First-principles data

According to HSE, Mn<sub>2</sub>Pd<sub>4</sub>InSb (space group No. 166) has a net magnetization of 1.15 Bohr magnetons per atom.
At the SevenNet-l3i5 (machine-learned potential) level, CrPt<sub>12</sub> (space group No. 204) (remark: not the ground state) shows a formation enthalpy of -0.06 eV per atom.
According to GGA-PBEsol, ZrTiCo<sub>2</sub> (space group No. 225) (-2.4% biaxial strain in the (111) plane, other dimensions held) has a N(E) within ~0.2 eV of E<sub>F</sub> of 1.194 states/eV per atom, a mean magnitude of the group velocity on the Fermi surface of 3.327 10⁵ m/s, a maximum spin magnetic moment on a single atom of 0.000 μ_B, a strain energy of 18.35 meV per atom and an average in-plane normal stress (+ tensile, − compressive) of -9.134 GPa.
According to r²SCAN, Cs4Mg2SnSi (space group Amm2) has a Voigt–Reuss–Hill shear modulus of 5.26 GPa, a Young's modulus (Voigt–Reuss–Hill average) of 13.81 GPa, an isotropic Poisson ratio (VRH) of 0.313, a longitudinal sound speed in the polycrystalline material of 2.406 km s⁻¹ and an isotropic aggregate V<sub>S</sub> of 1.256 km s⁻¹.
According to r²SCAN, Ga<sub>7</sub>N<sub>2</sub>P<sub>3</sub>As<sub>2</sub> (space group No. 160) has a formation enthalpy of -0.30 eV per atom.
According to r²SCAN, Fe<sub>6</sub>CoPt<sub>2</sub>Ni (space group No. 99) (at 2.5 GPa) has a N(E) within ~0.2 eV of E<sub>F</sub> of 0.620 states/eV per atom, a spin polarization around the Fermi energy of -58.71 % and a maximum spin magnetic moment on a single atom of 3.271 μ_B.
At the PET-OMat-S (machine-learned potential) level, LuMn<sub>6</sub>Se<sub>8</sub> (space group No. 225) (remark: not the ground state) shows a formation enthalpy of -0.41 eV per atom.
According to optB88-vdW, BaRhIrSn<sub>2</sub> (space group No. 119) (+2.4% biaxial strain in the (100) plane, other dimensions held) has a N(E) within ~0.2 eV of E<sub>F</sub> of 0.468 states/eV per atom.